Computed values

When HfMn2Cu2Zn (Imm2, No. 44) is calculated with DFT-HSE06 (remark: doubtful: the cell and its end members may not have kept one structure), the energy relative to the composition-weighted average of HfCu4Zn and HfMn4Zn in their F-43m forms is 99.12 meV atom⁻¹.

We ran DFT (LDA) on HfMn3CuZn (R3m, No. 160) (remark: doubtful: it includes the strain energy of another functional's geometry) and found that its energy relative to the composition-weighted average of HfCu4Zn and HfMn4Zn in their F-43m forms is 77.38 meV atom⁻¹.